DFT results

crystal & case & theory & remark & result \\
\hline
hydroxylated m-HfO$_{2}$(001) [7.6 bridging OH nm⁻², 3.8 OH nm⁻² → Br] & 1.05 nm² slab cell & r2SCAN+rVV10 & from a provisional projection & mean ICOHP of the intact back bonds to O before the modification (surface Hf bonded to 1 Br of the added atoms) -4.62 eV; mean ICOHP of the intact back bonds to O after the modification (surface Hf bonded to 1 Br of the added atoms) -5.20 eV \\
initially bare α-Al2O3(0001), after replacing 5.1 O per nm² by 2 Br each & 1.37 nm² cell & r2SCAN+rVV10 & a rebuilt layer, which a real surface needn't reach; from a provisional projection & mean ICOHP of the intact back bonds to O before the modification (lifted surface Al bonded to 3 Br of the added atoms) -6.94 eV; mean ICOHP of the intact back bonds to O after the modification (lifted surface Al bonded to 3 Br of the added atoms) -6.05 eV \\
(0001)-oriented α-quartz SiO$_{2}$ taken from a bare surface of siloxane bridges to a loading of 7.0 adsorbed HF per nm² & 1.44 nm² slab cell & r2SCAN+rVV10 & a rebuilt layer, which a real surface needn't reach; from a provisional projection & mean ICOHP of the intact back bonds to O before the modification (surface Si bonded to 1 F of the added atoms) -9.15 eV; mean ICOHP of the intact back bonds to O after the modification (surface Si bonded to 1 F of the added atoms) -9.28 eV \\
initially bare anatase TiO2(101), after replacing 3.4 O per nm² by S & 1.16 nm² slab cell & r2SCAN+rVV10 & from a provisional projection & mean ICOHP of the intact back bonds to O before the modification (surface Ti bonded to 1 S of the added atoms) -4.08 eV; mean ICOHP of the intact back bonds to O after the modification (surface Ti bonded to 1 S of the added atoms) -4.22 eV \\
rearranged OH-terminated amorphous InGaZnO$_{4}$ after adsorption of 3.4 HF/nm² & 1.16 nm² slab cell & r2SCAN+rVV10 & a rebuilt layer, which a real surface needn't reach; from a provisional projection; one patch of a glass that a learned potential made & mean ICOHP of the intact back bonds to O before the modification (surface In bonded to 1 F of the added atoms) -3.99 eV; mean ICOHP of the intact back bonds to O after the modification (surface In bonded to 1 F of the added atoms) -3.62 eV \\
rearranged form of bare β-Ga2O3(010), after replacing 5.1 O per nm² by S & 1.37 nm² slab cell & r2SCAN+rVV10 & from a provisional projection & mean ICOHP of the intact back bonds to O before the modification (surface Ga bonded to 2 S of the added atoms) -4.27 eV; mean ICOHP of the intact back bonds to O after the modification (surface Ga bonded to 2 S of the added atoms) -4.32 eV \\
OH-terminated MgO(111) (initial bridging hydroxyl density 13.1 nm⁻²) with HF adsorbed at a coverage of 4.4 nm⁻² & 0.92 nm² slab cell & r2SCAN+rVV10 & a rebuilt layer, which a real surface needn't reach; from a provisional projection & mean ICOHP of the intact back bonds to O before the modification (surface Mg bonded to 1 F of the added atoms) -1.42 eV; mean ICOHP of the intact back bonds to O after the modification (surface Mg bonded to 1 F of the added atoms) -1.43 eV \\